Simulation summary

With DFT (PBEsol), we obtain for SnCuLi2 [F-43m] a near-Fermi-level density of states (DOS, window half-width ≈ 0.2 eV) of 0.255 states/eV per atom, an average electron speed at the Fermi level of 10.05 10⁵ m/s, a VRH shear modulus G of 36.73 GPa, a Hill-averaged Young's modulus of 91.21 GPa, a single-crystal elastic constant C11 of 82.71 GPa and a single-crystal elastic constant C12 of 46.84 GPa.